DFT results

When SrB$_{2}$PtO$_{6}$ (space group R$\bar{3}$, No. 148) is calculated with SevenNet-0 (machine-learned potential), the lowest optical-branch frequency at the BZ center (negative for an imaginary mode) is 108.9 1/cm.